With r2SCAN meta-GGA, we obtain for VNi<sub>2</sub>Ir<sub>2</sub> [C2/m] an electronic DOS at the Fermi energy of 1.27 per eV per atom. With r2SCAN meta-GGA, we obtain for MgPdZn11 [C2/m] an unscreened plasma energy of the conduction electrons of 6.25 eV, an unscreened plasma energy (minimum over polarisation directions) of 5.60 eV, a lowest bulk plasmon energy of 12.10 eV, a LSPR quality factor −ε′/ε″ (λ = 633 nm) of 0.90, a fraction of incident sunlight absorbed by an opaque specimen of 22 % and a VLT (10 nm film) of 15 %. With r2SCAN meta-GGA, we obtain for Ti<sub>8</sub>PtAu<sub>3</sub> [P4/mmm] a hyperbolic bandwidth of 0.00 eV and an avg. Im ε<sub>inter</sub> for λ from 800 to 2500 nm of 37. Calculations on Sc<sub>6</sub>AgAl<sub>3</sub> [P2<sub>1</sub>/m] with r2SCAN meta-GGA yield a V/N of 20.6 Å³/atom. Calculations on BaSrNiGe [R3m] with HSE06 hybrid DFT yield a calculated band gap of 0.00 eV. With r2SCAN meta-GGA, we obtain for LaRh(BO3)2 [R-3] an EFG V<sub>zz</sub> (B) of 2.73 ×10²¹ V/m², an asymmetry parameter of the electric field gradient at B of 0.00, a B NQCC (absolute value) of 2.68 MHz, a highest-frequency B NQR line of 1.34 MHz, an EFG V<sub>zz</sub> (O) of 7.66 ×10²¹ V/m² and an asymmetry parameter of the electric field gradient at O of 0.88. Calculations on fluorcaphite (SrCa<sub>4</sub>(PO<sub>4</sub>)<sub>3</sub>F) with r2SCAN meta-GGA yield a V/N of 12.7 Å³/atom. Calculations on Ba2LaTi2O7 [I4/mmm] with r2SCAN+U yield an elastic stiffness C11 of 259 GPa, an elastic stiffness C12 of 88.5 GPa, an elastic stiffness C13 of 77.7 GPa, an elastic stiffness C33 of 223 GPa, an elastic stiffness C44 of 49.2 GPa and an elastic stiffness C66 of 85.7 GPa. Calculations on ScCuSi [P6<sub>3</sub>mc] with r2SCAN meta-GGA yield a distance between the nearest copper and silicon atoms of 2.42 Å and a distance between the nearest scandium and copper atoms of 2.67 Å. Calculations on Y<sub>3</sub>AgAl<sub>3</sub>Si<sub>2</sub> [P-62m] with r2SCAN meta-GGA yield a plasma frequency of 3.36 eV, a root-mean-square Fermi velocity of 4.63 ×10⁵ m/s, a figure of merit ρ<sub>0λ</sub> of 21.2 ×10⁻¹⁶ Ω m², a plasma frequency along the direction where it is lowest of 2.54 eV, a largest principal plasma frequency of 3.70 eV and a ρλ product along the best axis of 17.9 ×10⁻¹⁶ Ω m². Calculations on Th<sub>2</sub>CoNiSi<sub>4</sub> [Amm2] with r2SCAN meta-GGA yield a V/N of 17.2 Å³/atom. Calculations on Cs<sub>2</sub>Al<sub>2</sub>GeSi [P4mm] with r2SCAN meta-GGA yield a ΔH<sub>f</sub> of -0.18 eV atom⁻¹. With r2SCAN+U, we obtain for V<sub>2</sub>O<sub>3</sub>F<sub>3</sub> [P1] a V/N of 12.4 Å³/atom. Calculations on Sc<sub>3</sub>SnSe<sub>2</sub> [Immm] with r2SCAN meta-GGA yield a volume-normalized absorption cross section of a small nanosphere in water (400–700 nm) of 17 μm²/μm³ and a volume-normalized absorption cross section of a small nanosphere in water (700–1350 nm) of 8.1 μm²/μm³. Calculations on La<sub>6</sub>RhAl<sub>2</sub> [P-62m] with r2SCAN meta-GGA yield a V/N of 30.1 Å³/atom. With r2SCAN meta-GGA, we obtain for SrAg<sub>5</sub>Zn<sub>2</sub> [Immm] a CIE L* of 93, a color coordinate a* of -1, a yellowness (b*) of 4 and a CIELAB chroma of 4.